| Crystal | Space group | System | Theory | Remark | Result |
|---|---|---|---|---|---|
| GaZn₂LiSe₄ | #121 | tin replacing gallium, 1/4 substitution | DFT-r2SCAN | doubtful | total magnetization of the cell 0.111 Bohr magnetons; largest atomic spin magnetic moment 0.020 Bohr magnetons |
| GaLiSi₂O₆ clinopyroxene | #15 | antimony replacing silicon, 1/8 substitution | DFT-r2SCAN | - | total magnetization of the cell 1 Bohr magnetons; largest atomic spin magnetic moment 0.239 Bohr magnetons |
| V₂Mo₂S₃Se₅ | #6 | bismuth replacing vanadium (site 2 of 2), 1/4 substitution | DFT-PBEsol | doubtful | total magnetization of the cell 0.716 Bohr magnetons |
| hcp Fe | P63/mmc | Ir substituting for Fe, 1 in 36 | DFT-r2SCAN | doubtful: the cells may be in different spin or electronic states, so their differences needn't come from the stated change | total magnetization of the cell 91.13 Bohr magnetons |